Simulation summary

InGaSe2 (P63mc), sheet, 3 layers by r2SCAN+D3(BJ) (remark: doubtful) -> EA 4.86 eV
TaWTe4 (P-6m2), Sb substituting for W, 1 in 4 by r2SCAN meta-GGA (remark: doubtful: it includes the strain energy of another functional's geometry) -> ΔE_sub 2.44 eV
Mn3Sn (P6_3/mmc) by vdW-DF-C09 -> net magnetic moment μ 1.21 μ_B/atom
HfZrC2 (P4/mmm) by r2SCAN meta-GGA -> DOS near EF (about ±0.2 eV) 0.120 states/eV per atom
Mn2AlB2 MAB phase, Pb_Al, 20% Pb by RPBE -> DOS near EF (about ±0.4 eV) 0.593 states/eV per atom, near-EF spin polarization 13.45 %, total spin magnetic moment of the cell 4.59 μB, maximum site-projected spin moment 0.524 μB
Al2InGa5As8 (Cm) by MACE-MPA-0 (machine-learned potential) -> longitudinal sound velocity vl (polycrystalline) 4.719 km/s, aggregate shear-wave velocity VS 2.531 km/s, Debye temperature from elastic wave velocities 290.7 K
Ti2VPt (Fm-3m) by DFT (PBEsol) -> length of lattice vector a 6.164 angstrom
Cd10SeSTe8 (Pm) by DFT (PBEsol) -> directional harmonic mean hole mass ⟨1/mh*⟩⁻¹ 0.125 m₀, energy of mixing ΔE_mix (reference states: Cd5STe4 and Cd5SeTe4, both in space group R3m) -0.476 meV per atom